- Sr2Sc2O5 [P4/mmm], -1.5% biaxial strain in the (100) plane: GGA-PBEsol strain energy 2.183 meV/atom, avg. in-plane stress (+ = tension) -1.708 GPa